DFT results

compound & space group & method & result \\
\hline
orthorhombic Zr$_{2}$IrPd intermetallic & Amm2 & r2SCAN meta-GGA & elastic constant C$_{44}$ 4.1 GPa; elastic constant C$_{55}$ 63.9 GPa; elastic constant C$_{66}$ 85.8 GPa \\
orthorhombic thulium ruthenium boride TmRuB$_{2}$ & Pnma & r2SCAN meta-GGA & volume 12 A^3/atom \\
tetragonal Sn$_{4}$SbTe$_{3}$ & I4/mmm & r2SCAN+rVV10 & (ρλ)_max (worst transport axis) 41.5 ×10⁻¹⁶ Ω m² \\
triclinic C$_{12}$H$_{11}$Cl$_{3}$N$_{3}$Ru & P-1 & r2SCAN+rVV10 & 1s orbital population per H atom (occupied states) 0.6; DOS-weighted average of E − E$_{VBM}$ over occupied H 1s states -6.50 eV; 3p orbital population per Cl atom (occupied states) 5.5; DOS-weighted average of E − E$_{VBM}$ over occupied Cl 3p states -2.48 eV \\